First-principles data

Calculations on In₅As₃S₃ (Pmm2, #25) with LAK yield a calculated band gap of 1.00 eV.
Calculations on Ga₄N₃P (R3m, #160) (at 4 GPa) with DFT-PBEsol yield a calculated band gap of 0.00 eV.